DFT results

According to SCAN, B1 hafnium(III) nitride has a density of states within about 0.4 eV of the Fermi level of 0.294 states/eV per atom.

According to PBE+D3(BJ), the (11-20) surface of Ga2AlBAs4 in P3m1 (3.8 Å film) has an electron affinity of 3.89 eV.

At the HSE03 level, a substitutional arsenic impurity at the sulfur site in a sheet of Cu2WS4 (copper tungsten sulfide) (As doping level: 12.5%) shows a calculated widest gap near the Fermi level of 1.101 eV, a calculated gap between filled and empty levels of 0.605 eV, a net spin moment of the cell of 1 μB and a largest spin moment on one atom of 0.257 μB.

At the PBE+D3(BJ) level, an atomically thin sheet of NbMoSe4 in #51 (N = 4 layers) (remark: doubtful: the cell may not be fully relaxed) shows a height between the outermost atoms of 22.24 Å and a mean spacing of the layers of 6.274 Å.

At the DFT-PBEsol level, a substitutional silicon impurity at the gallium site in In2GaAlSb4 in #25 (site fraction 1/4) shows a calculated gap between filled and empty levels of 0.000 eV.

According to AM05, a thin (100)-oriented layer of TaW (approximately 8 Å thick, with Nb on the outermost Ta sites) has a calculated band gap of 0.00 eV.

According to PBE+rVV10L, GeBiInTe4 in #160 (remark: doubtful: it includes the strain energy of another functional's geometry) has an energy of formation of -0.18 eV per atom.

At the DFT-PBEsol level, a neutral vacancy on the selenium sublattice in SnGe2SeTe2 in #156 (24-atom simulation cell) shows a calculated gap between filled and empty levels of 0.000 eV.